DFT results

| Crystal | Space group | Case | Method | Remark | Result | lab value |
|---|---|---|---|---|---|---|
| Ge2S5Sb2 | - | 2D slab | PBE | - | calculated smallest direct gap 0.763 eV | - |
| ordered Ta0.25Nb0.75C | R-3m | - | PBE | - | density of states within about 0.2 eV of the Fermi level 0.362 states/eV per atom | - |
| In3GaAl2N6 | Cm | -1.2% biaxial strain in the (001) plane | HSE06@PBE | - | calculated smallest direct gap 1.986 eV | - |
| NiPdRuSi6 | P3m1 | - | PBE | - | density 5.370 g/cm³; mean distance to the nearest neighbour 2.401 Å; lattice constant a 3.960 Å; lattice constant c 9.896 Å; mean distance from the Pd site to its 8 nearest neighbours 2.494 Å | - |
| Ni3Pd3Sn2 | Pmm2 | on the lattice of Ni3Cu3Sn2 | PBEsol | - | density of states within about 0.2 eV of the Fermi level 0.474 states/eV per atom | - |
| fcc Au | - | - | PBE | - | density of states within about 0.2 eV of the Fermi level 0.291 states/eV per atom; mean Fermi velocity 13.27 10⁵ m/s; shear modulus (Hill average) 19.08 GPa; Young's modulus (Hill average) 54.77 GPa; elastic constant C11 156.0 GPa; elastic constant C12 133.9 GPa | shear modulus = 28 GPa (fcc, polycrystal), Young's modulus = 78 GPa (fcc), C11 = 194 GPa (single crystal), C12 = 163.8 GPa (single crystal) |
| O4SiTi | F-43m | at 1.5 GPa | PBEsol | without LO-TO splitting | top optical phonon 1091 cm-1 | - |
| B2 YZn | Pm-3m | +1% biaxial strain in the (111) plane | PBE | - | lowest optical phonon at the zone centre (negative if imaginary) 144.9 cm⁻¹ | - |
| CaNiSi2O6 | C2/c | -1% uniaxial strain along [001] | PBE | - | longest distance from Si to its first shell of neighbours 1.696 Å; mean transverse strain 0.224 % | - |
| HfS6Sn2 | P-3m1 | -1% biaxial strain in the (0001) plane | HSE06@PBE | - | calculated smallest direct gap 2.556 eV | - |
| Al3Co3GeIn6 | P63/mmc | - | PBE | - | largest spin moment on one atom 0.000 μB | - |
| AsLiSe2 | Cc | - | PET-MAD-S 1.6 (machine-learned potential) | - | energy relative to the C2/m structure -8.34 meV/atom | - |
| cubic Hf3N4 | - | - | WC | - | mean electron mass 0.34 m_e | - |
| GeO8SiZr2 | Cmm2 | - | PBE | - | density 5.213 g/cm³; mean distance to the nearest neighbour 1.890 Å; lattice constant a 6.507 Å; lattice constant b 6.558 Å; lattice constant c 6.138 Å; mean distance from the Ge site to its 6 nearest neighbours 1.951 Å | - |
| ScInO3 | P63/mmc | - | LDA | - | calculated smallest direct gap 2.557 eV | - |
| Ba3Nb2O9Zr | P4/mmm | - | r2SCAN | - | volume 14.1 Å³/atom | - |
| AgSb2AlS5 | P3m1 | - | LDA | - | volume 19.7 Å³/atom | - |
| CGe3SnTa3 | Cm | - | SevenNet-0 (machine-learned potential) | doubtful: it relaxed to a cell whose proportions differ from the given one's by over 8% | bulk modulus 85 GPa | - |
| B2Cd2O5 | P-1 | - | PBEsol | doubtful | hole mass (harmonic mean over directions) 3.508 m_e | - |
| C3SiZr4 | P63/mmc | - | r2SCAN | - | calculated band gap 0.00 eV | - |
| NbSSe | P-6m2 | - | PBE+D3(BJ) | - | energy of formation -1.00 eV/atom | - |
| Ba3ZrTiSnO9 | Amm2 | - | MACE-MPA-0 (machine-learned potential) | - | energy of formation -2.97 eV/atom | - |
| Ba2TiSnO6 | P4/mmm | +1.5% uniaxial strain along [100] | LDA | - | volume 13.2 Å³/atom | - |
| GeSc2Te4 | - | 2D slab, +2.4% uniaxial strain along a shortest lattice vector | PBEsol | - | calculated band gap 0.77 eV | - |